* initially bare TiN(100), then modified (N replaced by 3 Cl: 2.8 per nm²), recoil ejection of Cl from the surface, kick along the outward normal to the Cl atom, which has 2 Cl-Ti bonds to the surface and is outermost, 0.71 nm² cell at 0 K, one trajectory after a recoil of 6.832 eV: r2SCAN molecular dynamics (remark: the fragment may still share charge with the slab where its flight was stopped) kinetic energy of the Cl along the normal (at 75.65 fs) 1.94 eV, kinetic energy of the Cl along the normal (at 93.2 fs) 1.52 eV, kinetic energy of the Cl along the normal (at 109.17 fs) 1.32 eV
* initially bare monoclinic HfO2(-111), then modified (added HCl: 3.1 per nm²), recoil ejection of Cl from the surface, kick along the outward normal to the Cl atom, which has 1 Cl-Hf bond to the surface and is outermost, 1.31 nm² cell at 0 K, one trajectory after a recoil of 6.016 eV: r2SCAN molecular dynamics (remark: the fragment may still share charge with the slab where its flight was stopped) kinetic energy of the Cl along the normal (at 10.3 fs) 5.26 eV, kinetic energy of the Cl along the normal (at 19.3 fs) 4.42 eV, kinetic energy of the Cl along the normal (at 29.8 fs) 3.69 eV, kinetic energy of the Cl along the normal (at 41.8 fs) 3.13 eV, kinetic energy of the Cl along the normal (at 53.8 fs) 2.73 eV
* (111) face of silicon with one chlorine atom bonded to each outermost atom, recoil ejection of Cl from the surface, kick 25° from the outward normal at a random open azimuth to the Cl atom, which has 1 Cl-Si bond to the surface and is outermost, 1.15 nm² cell at 0 K, one trajectory after a recoil of 5.496 eV: r2SCAN molecular dynamics kinetic energy of the Cl along the normal (at 11.62 fs) 3.37 eV, kinetic energy of the Cl along the normal (at 23.69 fs) 2.18 eV, kinetic energy of the Cl along the normal (at 41.23 fs) 1.21 eV, kinetic energy of the Cl along the normal (at 63.87 fs) 0.76 eV, kinetic energy of the Cl along the normal (at 89.97 fs) 0.65 eV, kinetic energy of the Cl along the normal (at 117.18 fs) 0.60 eV